Computed values

Ca2Pd3Sn2 in C2/m | DFT (r2SCAN) | states at the Fermi level per eV per atom of its element (Ca 3d) 0.26 | states at the Fermi level per eV per atom of its element (Pd 4d) 0.19 | states at the Fermi level per eV per atom of its element (Sn 5s) 0.044 | states at the Fermi level per eV per atom of its element (Sn 5p) 0.49